interstitial Cu at the Σ5 (310)[001] symmetric tilt grain boundary in diamond-cubic Si, charge state 0, single solute atom in a 0.94 nm² boundary cell by PBEsol (remark: not checked against measurements) => E_seg,min (from a bulk Si interstitial site, negative if bound) -0.32 eV